First-principles data

HSE06 run on HfTiNi2Cu2Ga2 [P-4m2], neutral Hf vacancy, 32-atom cell, from the pure elements (remark: doubtful: it includes the strain energy of another functional's geometry) finished: energy of formation = 0.98 eV
OFR2 run on YRh6Si4 [P-6m2], Pd substituting for Rh (4-fold site), 1 in 18 (remark: doubtful: it includes the strain energy of another functional's geometry) finished: substitution energy E_sub = 0.15 eV
HSE06 run on Mn2Hg5 [P4/mbm], (100) surface, 9.7 Å film finished: D(E) averaged from about 0.2 eV below to about 0.2 eV above E_F = 0.350 states/eV per atom, spin polarization around the Fermi energy = -8.50 %, max. atomic spin moment m_s = 4.484 Bohr magnetons
HSE06 run on LaNiRuGe2 [I-4m2], (100) face, 6.1 Å film finished: work function φ = 3.72 eV
HSE06 run on In5Sn2Bi4 [P2/m] (remark: doubtful: it includes the strain energy of another functional's geometry) finished: E_f = 0.10 eV/atom
evGW@r2SCAN run on Ga2Si2O7 [P21/c], Al replacing Ga, 1 in 8 finished: theoretical largest energy gap near the Fermi level = 7.652 eV, theoretical HOMO-LUMO energy gap ΔE_HL = 7.652 eV
HSE12 run on ScSiSe3 [R-3], 2D sheet, 2 layers finished: theoretical direct gap E_g,dir = 2.511 eV
revTPSS run on wurtzite AlP [P63mc] (remark: doubtful: it includes the strain energy of another functional's geometry) finished: E_f = -0.59 eV/atom; vs expt.: AlP (F-43m): formation enthalpy = -39.8 kcal/mol (298 K)
PBEsol run on KHS [Cmcm], As substituting for S, 1 in 8 finished: total magnetic moment per cell = 1 Bohr magnetons, max. atomic spin moment m_s = 0.289 Bohr magnetons
HSE06 run on Hf2Zr2NbN5 [I4mm], (110) face, 9.0 Å film finished: theoretical energy band gap = 0.00 eV
r²SCAN run on beta-ditantalum nitride, B replacing N (site 2 of 2), 1 in 9 finished: unit cell dimension a = 5.316 angstrom, lattice constant c = 4.930 angstrom, mean dopant-site bond length (CN = 6) = 2.199 angstrom, change in average atomic volume = 0.930 %
MACE-MPA-0 (machine-learned potential) run on Cs2CuAuCl6 [I4/mmm], (100) face, 14.2 Å film finished: surface energy = 0.10 J/m2